{"formula": "Rh4Al13", "sg": "C2/m", "xc": "RPBE//rev-vdW-DF2", "remark": "not checked against measurements", "harmonic free energy of formation at 200 °C [eV/atom]": -0.590, "harmonic free energy of formation at 300 °C [eV/atom]": -0.588, "harmonic free energy of formation at 400 °C [eV/atom]": -0.587}
{"formula": "CoO", "sg": "R3m, #160", "xc": "rev-vdW-DF2", "remark": "not checked against measurements; has imaginary modes; open d shells are described poorly without a U", "harmonic free energy of formation at 200 °C (from solid Co and O2 gas at 1 bar) [eV/atom]": -0.607, "harmonic free energy of formation at 300 °C (from solid Co and O2 gas at 1 bar) [eV/atom]": -0.570, "harmonic free energy of formation at 400 °C (from solid Co and O2 gas at 1 bar) [eV/atom]": -0.534}
{"formula": "Nb3B2", "sg": "P4/mbm, #127", "xc": "optB88-vdW//rev-vdW-DF2", "remark": "not checked against measurements", "harmonic free energy of formation at 200 °C [eV/atom]": -0.609, "harmonic free energy of formation at 300 °C [eV/atom]": -0.604, "harmonic free energy of formation at 400 °C [eV/atom]": -0.599}
{"formula": "Sc7Cl10", "sg": "C2/m", "xc": "rev-vdW-DF2", "remark": "not checked against measurements; has imaginary modes; open d shells are described poorly without a U", "harmonic free energy of formation at 200 °C (from solid Sc and Cl2 gas at 1 bar) [eV/atom]": -1.635, "harmonic free energy of formation at 300 °C (from solid Sc and Cl2 gas at 1 bar) [eV/atom]": -1.588, "harmonic free energy of formation at 400 °C (from solid Sc and Cl2 gas at 1 bar) [eV/atom]": -1.542}
{"formula": "CsCl-type RuSi", "sg": "Pm-3m, #221", "xc": "rev-vdW-DF2", "remark": "not checked against measurements", "harmonic free energy of formation at 200 °C [eV/atom]": -0.584, "harmonic free energy of formation at 300 °C [eV/atom]": -0.585, "harmonic free energy of formation at 400 °C [eV/atom]": -0.585}
{"formula": "beta-Ta2H", "sg": "C222, #21", "xc": "optB88-vdW//rev-vdW-DF2", "remark": "not checked against measurements", "harmonic free energy of formation at 200 °C (from solid Ta and H2 gas at 1 bar) [eV/atom]": -0.002, "harmonic free energy of formation at 300 °C (from solid Ta and H2 gas at 1 bar) [eV/atom]": 0.025, "harmonic free energy of formation at 400 °C (from solid Ta and H2 gas at 1 bar) [eV/atom]": 0.052}
{"formula": "PdAl2", "sg": "Fm-3m, #225", "xc": "RPBE//rev-vdW-DF2", "remark": "not checked against measurements; counts from a falsely ferromagnetic state of an element", "harmonic free energy of formation at 200 °C [eV/atom]": -0.588, "harmonic free energy of formation at 300 °C [eV/atom]": -0.586, "harmonic free energy of formation at 400 °C [eV/atom]": -0.584}
{"formula": "rocksalt VN", "sg": "Fm-3m, #225", "xc": "optB88-vdW//rev-vdW-DF2", "remark": "not checked against measurements; has imaginary modes", "harmonic free energy of formation at 200 °C (from solid V and N2 gas at 1 bar) [eV/atom]": -0.988, "harmonic free energy of formation at 300 °C (from solid V and N2 gas at 1 bar) [eV/atom]": -0.953, "harmonic free energy of formation at 400 °C (from solid V and N2 gas at 1 bar) [eV/atom]": -0.917}
{"formula": "monoclinic HfF4", "xc": "rev-vdW-DF2", "remark": "not checked against measurements; has imaginary modes", "harmonic free energy of formation at 200 °C (from solid Hf and F2 gas at 1 bar) [eV/atom]": -3.507, "harmonic free energy of formation at 300 °C (from solid Hf and F2 gas at 1 bar) [eV/atom]": -3.441, "harmonic free energy of formation at 400 °C (from solid Hf and F2 gas at 1 bar) [eV/atom]": -3.376}
{"formula": "CuO", "sg": "P42/mmc", "xc": "optB88-vdW//rev-vdW-DF2", "remark": "not checked against measurements; open d shells are described poorly without a U", "harmonic free energy of formation at 200 °C (from solid Cu and O2 gas at 1 bar) [eV/atom]": -0.530, "harmonic free energy of formation at 300 °C (from solid Cu and O2 gas at 1 bar) [eV/atom]": -0.485, "harmonic free energy of formation at 400 °C (from solid Cu and O2 gas at 1 bar) [eV/atom]": -0.441}
{"formula": "B1 VC", "xc": "rev-vdW-DF2", "remark": "not checked against measurements", "harmonic free energy of formation at 200 °C [eV/atom]": -0.526, "harmonic free energy of formation at 300 °C [eV/atom]": -0.523, "harmonic free energy of formation at 400 °C [eV/atom]": -0.521}
{"formula": "orthorhombic WP2", "xc": "RPBE//rev-vdW-DF2", "remark": "not checked against measurements", "harmonic free energy of formation at 200 °C (from solid W and black phosphorus) [eV/atom]": -0.346, "harmonic free energy of formation at 300 °C (from solid W and black phosphorus) [eV/atom]": -0.340, "harmonic free energy of formation at 400 °C (from solid W and black phosphorus) [eV/atom]": -0.335}
{"formula": "TaP", "sg": "I41md, #109", "xc": "rev-vdW-DF2", "remark": "not checked against measurements", "harmonic free energy of formation at 200 °C (from solid Ta and black phosphorus) [eV/atom]": -0.925, "harmonic free energy of formation at 300 °C (from solid Ta and black phosphorus) [eV/atom]": -0.916, "harmonic free energy of formation at 400 °C (from solid Ta and black phosphorus) [eV/atom]": -0.908}
{"formula": "NbBr5", "sg": "Pnma, #62", "xc": "RPBE//rev-vdW-DF2", "remark": "not checked against measurements", "harmonic free energy of formation at 200 °C (from solid Nb and Br2 gas at 1 bar) [eV/atom]": -0.536, "harmonic free energy of formation at 300 °C (from solid Nb and Br2 gas at 1 bar) [eV/atom]": -0.473, "harmonic free energy of formation at 400 °C (from solid Nb and Br2 gas at 1 bar) [eV/atom]": -0.412}
{"formula": "HfP2", "sg": "Pnma, #62", "xc": "RPBE//rev-vdW-DF2", "remark": "not checked against measurements", "harmonic free energy of formation at 200 °C (from solid Hf and black phosphorus) [eV/atom]": -0.891, "harmonic free energy of formation at 300 °C (from solid Hf and black phosphorus) [eV/atom]": -0.886, "harmonic free energy of formation at 400 °C (from solid Hf and black phosphorus) [eV/atom]": -0.882}
{"formula": "D011 NiAl3", "xc": "rev-vdW-DF2", "remark": "not checked against measurements", "harmonic free energy of formation at 200 °C [eV/atom]": -0.403, "harmonic free energy of formation at 300 °C [eV/atom]": -0.400, "harmonic free energy of formation at 400 °C [eV/atom]": -0.397}